DFT results

| crystal | space group | theory | remark | result | expt. |
|---|---|---|---|---|---|
| monoclinic H₄K₂N₂O₂Si | P2₁/c | HSE | - | electronic dielectric constant 2.52; refractive index 1.59; n_max − n_min 0.010; sub-bandgap reflectance 0.052; high-frequency polarizability α∞ 10.0 Å³ per formula unit | - |
| CaMn(PO4)2 | C2/m | HSE | - | electronic dielectric constant 3.61; refractive index 1.90; n_max − n_min 0.130; sub-bandgap reflectance 0.096; high-frequency polarizability α∞ 15.4 Å³ per formula unit | - |
| orthorhombic CrS₃Th | Pnma | HSE | - | electronic dielectric constant 7.96; refractive index 2.82; n_max − n_min 0.165; sub-bandgap reflectance 0.227; high-frequency polarizability α∞ 17.4 Å³ per formula unit | - |
| orthorhombic GeO₄Sr₂ | Fddd | HSE | - | electronic dielectric constant 2.93; refractive index 1.71; n_max − n_min 0.016; sub-bandgap reflectance 0.069; high-frequency polarizability α∞ 10.5 Å³ per formula unit | - |
| Mg3ZnO4 | P4/mmm | r²SCAN | - | electronic dielectric constant 3.40; ε_ionic 8.87; refractive index 1.84; n_max − n_min 0.020; sub-bandgap reflectance 0.088; high-frequency polarizability α∞ 7.98 Å³ per formula unit | - |
| minrecordite C₂CaO₆Zn | - | HSE | - | electronic dielectric constant 2.80; refractive index 1.67; n_max − n_min 0.189; sub-bandgap reflectance 0.063; high-frequency polarizability α∞ 9.57 Å³ per formula unit | refractive index 1.55 (minrecordite, at 589 nm, along c) |
| trigonal Bi₂Pb₂Se₅ | P3̄m1 | r2SCAN and r2SCAN+rVV10 | - | electronic dielectric constant 16.4; ε_ionic 60.6; refractive index 4.05; n_max − n_min 0.549; sub-bandgap reflectance 0.365; high-frequency polarizability α∞ 52.1 Å³ per formula unit | - |
| monoclinic IrO₈S₂ | C2/m | HSE | - | electronic dielectric constant 3.33; refractive index 1.82; n_max − n_min 0.620; sub-bandgap reflectance 0.085; high-frequency polarizability α∞ 14.7 Å³ per formula unit | - |
| triclinic CdGe₂O₅ | P1̄ | r²SCAN | - | electronic dielectric constant 3.88; ε_ionic 9.03; refractive index 1.97; n_max − n_min 0.060; sub-bandgap reflectance 0.107; high-frequency polarizability α∞ 10.5 Å³ per formula unit | - |
| rhombohedral Bi₃S₆Sc | R3̄ | r2SCAN and r2SCAN+rVV10 | - | electronic dielectric constant 9.50; ε_ionic 23.9; refractive index 3.08; n_max − n_min 0.198; sub-bandgap reflectance 0.260; high-frequency polarizability α∞ 46.0 Å³ per formula unit | - |
| rhombohedral HoSe₂Tl | R3̄m | r2SCAN and r2SCAN+rVV10 | - | electronic dielectric constant 7.46; ε_ionic 13.5; refractive index 2.73; n_max − n_min 0.135; sub-bandgap reflectance 0.215; high-frequency polarizability α∞ 18.3 Å³ per formula unit | - |
| trigonal Ga₂Mg₂SSe₄ | P3̄m1 | r2SCAN and r2SCAN+rVV10 | - | electronic dielectric constant 5.98; ε_ionic 4.79; refractive index 2.45; n_max − n_min 0.044; sub-bandgap reflectance 0.176; high-frequency polarizability α∞ 30.2 Å³ per formula unit | - |
| Sr5Bi2OS | P4/mmm | HSE | - | electronic dielectric constant 6.87; refractive index 2.62; n_max − n_min 0.108; sub-bandgap reflectance 0.201; high-frequency polarizability α∞ 44.2 Å³ per formula unit | - |
| orthorhombic FHMgO | Pnma | HSE | - | electronic dielectric constant 2.19; refractive index 1.48; n_max − n_min 0.007; sub-bandgap reflectance 0.037; high-frequency polarizability α∞ 2.44 Å³ per formula unit | - |
| trigonal Al₂Mg₂S₃Te₂ | P3̄m1 | r2SCAN and r2SCAN+rVV10 | - | electronic dielectric constant 5.61; ε_ionic 5.33; refractive index 2.37; n_max − n_min 0.145; sub-bandgap reflectance 0.165; high-frequency polarizability α∞ 31.2 Å³ per formula unit | - |
| Zr2Ni2GaSb | I-42d | r²SCAN | - | electronic dielectric constant 19.8; ε_ionic 5.50; refractive index 4.45; n_max − n_min 0.008; sub-bandgap reflectance 0.401; high-frequency polarizability α∞ 22.2 Å³ per formula unit | - |
| Ba3ZnIrO6 | C2/c | HSE | - | electronic dielectric constant 4.56; refractive index 2.13; n_max − n_min 0.164; sub-bandgap reflectance 0.131; high-frequency polarizability α∞ 22.1 Å³ per formula unit | - |
| orthorhombic CoO₃Te | Pnma | r2SCAN+U and HSE06 | - | electronic dielectric constant 4.84; ε_ionic 11.3; refractive index 2.20; n_max − n_min 0.154; sub-bandgap reflectance 0.140; high-frequency polarizability α∞ 8.14 Å³ per formula unit | - |
| orthorhombic Cu₂La₂O₅ | Pbam | PBEsol+U | - | electronic dielectric constant 7.63; ε_ionic 20.2; refractive index 2.76; n_max − n_min 0.561; sub-bandgap reflectance 0.219; high-frequency polarizability α∞ 18.1 Å³ per formula unit | - |
| orthorhombic NbO₄Sc | Pnc2 | HSE | - | electronic dielectric constant 4.61; refractive index 2.15; n_max − n_min 0.106; sub-bandgap reflectance 0.133; high-frequency polarizability α∞ 9.14 Å³ per formula unit | - |
| monoclinic Li₂S₃Sn | C2/c | HSE | - | electronic dielectric constant 5.90; refractive index 2.43; n_max − n_min 0.180; sub-bandgap reflectance 0.174; high-frequency polarizability α∞ 16.2 Å³ per formula unit | - |
| orthorhombic CoF₆NaRb₂ | Immm | r2SCAN+U and HSE06 | - | electronic dielectric constant 2.21; ε_ionic 3.96; refractive index 1.49; n_max − n_min 0.010; sub-bandgap reflectance 0.038; high-frequency polarizability α∞ 10.2 Å³ per formula unit | - |
| tetragonal BaO₁₂Sr₃Ti₄ | P4/mmm | r²SCAN | has imaginary modes | electronic dielectric constant 5.74; refractive index 2.40; n_max − n_min 0.002; sub-bandgap reflectance 0.169; high-frequency polarizability α∞ 35.5 Å³ per formula unit; highest polar longitudinal optical phonon frequency 779 cm⁻¹ | - |
| monoclinic O₅SeV | C2/c | HSE | - | electronic dielectric constant 4.55; refractive index 2.13; n_max − n_min 0.639; sub-bandgap reflectance 0.131; high-frequency polarizability α∞ 11.2 Å³ per formula unit | - |